Computed values

silicon containing 10^17.5 In atoms/cm³ and 10^20 As atoms/cm³ as grown in a 10^−3 bar hydrogen ambient at 1200 °C by VASP (PBEsol with hybrid band edges) (remark: in holes, at the solubility limit) → log10 of the doping limit in cm⁻³ 0.8359
Na-doped SnSe (10^19.55 cm⁻³) grown at 575 °C with an anion share of 1 by our DFT code (r2SCAN) (remark: in holes, at the solubility limit) → log10 of the doping limit in cm⁻³ 20.51
4H-SiC, doped with 10^19.1 cm⁻³ Al, grown at 1900 °C with anion share 1 by VASP (PBEsol with hybrid band edges) (remark: in holes, at the solubility limit) → log10 of the doping limit in cm⁻³ 17.52
Ta-doped WSe<sub>2</sub> (10^18 cm⁻³) grown at 600 °C with an anion share of 0.7 by VASP (PBEsol with hybrid band edges) (remark: in holes, at the solubility limit) → log10 of the doping limit in cm⁻³ 19.82
GaAs, doped with 10^19.12 cm⁻³ Be, grown at 1000 °C with anion share 0.38 by VASP (PBEsol with hybrid band edges) (remark: in holes, at the solubility limit) → log10 of the doping limit in cm⁻³ 20.11
Nb-doped WS<sub>2</sub> (10^20.7 cm⁻³) grown at 900 °C with an anion share of 0.6 by VASP (PBEsol with hybrid band edges) (remark: in holes, at the solubility limit) → log10 of the doping limit in cm⁻³ 19.66
CuInSe<sub>2</sub>:Zn (30% CuGaSe<sub>2</sub>, [Zn] = 10^17 cm⁻³, growth temperature 350 °C, anion share 1, Cu share 1) by VASP (PBEsol) (remark: in holes, at the solubility limit) → log10 of the doping limit in cm⁻³ 20.73
GaP, doped with 10^18.1 cm⁻³ Mg, grown at 1000 °C with anion share 0.8 and 10^−2 bar of hydrogen, annealed at 500 °C by our DFT code (r2SCAN) (remark: in holes, at the solubility limit) → log10 of the doping limit in cm⁻³ 19.35
gallium-doped 4H-SiC with a doping concentration of 10^20 cm⁻³, grown at 2150 °C and anion share 1 by HSE06 defect energies in mass action (remark: in holes, at the solubility limit) → log10 of the doping limit in cm⁻³ 17.50
Si with 5% Ge, doped with 10^18.5 cm⁻³ Ga, grown at 700 °C by VASP (PBEsol) (remark: in holes, at the solubility limit) → log10 of the doping limit in cm⁻³ 19.52
GaSe, doped with 10^16.55 cm⁻³ Zn, grown at 900 °C with anion share 1 by VASP (PBEsol with hybrid band edges) (remark: in holes, at the solubility limit) → log10 of the doping limit in cm⁻³ 15.69
Li-doped ZnTe (10^17.65 cm⁻³) grown at 600 °C with an anion share of 1 by VASP (PBEsol) (remark: in holes, at the solubility limit) → log10 of the doping limit in cm⁻³ 20.03
GaSb, doped with 10^19.95 cm⁻³ Zn, grown at 700 °C with anion share 0.75 and 10^−3 bar of hydrogen, annealed at 500 °C by HSE (33% exact exchange) defect energies in mass action (remark: in holes, at the solubility limit) → log10 of the doping limit in cm⁻³ 20.53
GaAs with 50% GaP, doped with 10^18.55 cm⁻³ Be, grown at 800 °C with anion share 0.57 and 10^−1 bar of hydrogen, annealed at 550 °C by HSE (33% exact exchange) defect and phase energies in mass action (remark: in holes, at the solubility limit) → log10 of the doping limit in cm⁻³ 19.37
Ga-doped Ge with a doping level of 10^20.44 cm⁻³ and a growth temperature of 900 °C by HSE (25% exact exchange in Si, 33% in Ge) defect energies with mass action (remark: in holes, at the solubility limit) → log10 of the doping limit in cm⁻³ 20.72
germanium doped with 10^20.44 gallium atoms/cm³ and 10^20.7 tin atoms/cm³ at a growth temperature of 900 °C by our DFT code (r2SCAN) (remark: in holes, at the solubility limit) → log10 of the doping limit in cm⁻³ 20.95
As-doped ZnTe (10^17.9 cm⁻³) grown at 950 °C with an anion share of 0.25 by HSE (33% exact exchange) defect energies in mass action (remark: in holes, at the solubility limit) → log10 of the doping limit in cm⁻³ 19.65
aluminum-doped 4H-SiC with a doping concentration of 10^17.8 cm⁻³, annealed at 1200 °C after growth at 1500 °C, an anion share of 0.1 and a hydrogen pressure of 10^−1 bar by VASP (PBEsol with hybrid band edges) (remark: hydrogen from H2 or its compound with the anion, whichever gives it the lower chemical potential; in holes, at the solubility limit) → log10 of the doping limit in cm⁻³ 16.32
diamond (C) doped with boron to 10^20.15 cm⁻³ at a growth temperature of 1700 °C by HSE (25% exact exchange, 33% in cubic BN) defect energies in mass action (remark: in holes, at the solubility limit) → log10 of the doping limit in cm⁻³ 18.43
BP, doped with 10^18 cm⁻³ Si, grown at 1100 °C with anion share 0.7 by our DFT code (r2SCAN) (remark: in holes, at the solubility limit) → log10 of the doping limit in cm⁻³ 17.58
niobium-doped WSe<sub>2</sub> containing 40 mol% WS<sub>2</sub>, with a dopant concentration of 10^19.5 cm⁻³, grown at 700 °C and anion share 0.8 by HSE06 defect energies with mass action (remark: in holes, at the solubility limit) → log10 of the doping limit in cm⁻³ 20.42
Ga-doped Si with a doping level of 10^19.1 cm⁻³ and a growth temperature of 1200 °C by our DFT code (r2SCAN) (remark: in holes, at the solubility limit) → log10 of the doping limit in cm⁻³ 20.51
BP–BAs alloy (40% BAs) doped with Ge to 10^16.8 cm⁻³, grown at 900 °C, anion share 0 and a hydrogen partial pressure of 10^−3 bar, with a post-growth anneal at 575 °C by VASP (PBEsol with hybrid band edges) (remark: in holes, at the solubility limit) → log10 of the doping limit in cm⁻³ 17.41
Ga- and Sn-doped GeSi (35% Si, [Ga] = 10^20.12 cm⁻³, [Sn] = 10^20 cm⁻³) grown at 750 °C by our DFT code (r2SCAN) (remark: in holes, at the solubility limit) → log10 of the doping limit in cm⁻³ 20.69
GaP doped to 10^17.7 cm⁻³ with beryllium, grown at 900 °C in 10^−2 bar of hydrogen with the anion chemical potential a fraction 0.45 of the way from the anion-poor to the anion-rich limit, and subsequently annealed at 500 °C by HSE (33% exact exchange) defect energies in mass action (remark: in holes, at the solubility limit) → log10 of the doping limit in cm⁻³ 19.17
Al-doped Ge with a doping level of 10^18 cm⁻³ and a growth temperature of 400 °C by VASP (PBEsol with hybrid band edges) (remark: in holes, at the solubility limit) → log10 of the doping limit in cm⁻³ 19.70
SnS with 50% SnSe, doped with 10^19.5 cm⁻³ Na, grown at 700 °C with anion share 0.85 by VASP (PBEsol with hybrid band edges) (remark: in holes, at the solubility limit) → log10 of the doping limit in cm⁻³ 20.45
P-doped ZnSe (10^16.89 cm⁻³) grown at 1000 °C with an anion share of 0.31 by VASP (PBEsol) (remark: in holes, at the solubility limit) → log10 of the doping limit in cm⁻³ 18.86
beryllium-doped GaP containing 10 mol% InP, with a dopant concentration of 10^18.35 cm⁻³, grown at 1000 °C and anion share 0.45 by VASP (PBEsol with hybrid band edges) (remark: in holes, at the solubility limit) → log10 of the doping limit in cm⁻³ 19.33
GaAs–GaP alloy (50% GaP) doped with Mg to 10^19.24 cm⁻³, grown at 1000 °C, anion share 0.8 and a hydrogen partial pressure of 10^−2 bar, with a post-growth anneal at 500 °C by our DFT code (r2SCAN) (remark: in holes, at the solubility limit) → log10 of the doping limit in cm⁻³ 19.69
Nb-doped MoSe<sub>2</sub> (10^19.6 cm⁻³) grown at 440 °C with an anion share of 0 by our DFT code (r2SCAN) (remark: in holes, at the solubility limit) → log10 of the doping limit in cm⁻³ 19.57
ZnTe with 32% MgTe, doped with 10^17.3 cm⁻³ Na, grown at 600 °C with anion share 1 by VASP (PBEsol) (remark: in holes, at the solubility limit) → log10 of the doping limit in cm⁻³ 18.04